compound & space group & method & spin-Hall conductivity (SHC) at the HSE06 level [ħ/e S/cm] & σSH (HSE06, spin ∥ spin current) [ħ/e S/cm] \\
\hline
Bi₂Te & No. 164 & HSE06, intrinsic part, bands filled at 300 K & 606 & 300 \\
PtCaGe & No. 198 & HSE06, intrinsic part, bands filled at 300 K & 307 & 108 \\
Tl2Pd3PtTe6 & P-3m1 & HSE06, intrinsic part, bands filled at 300 K & 21 & 7 \\
Hg₃Cs₂Sb & No. 69 & HSE06, intrinsic part, bands filled at 300 K & 219 & 305 \\
BiSb3 & R-3m & HSE06, intrinsic part, bands filled at 300 K & 472 & 199 \\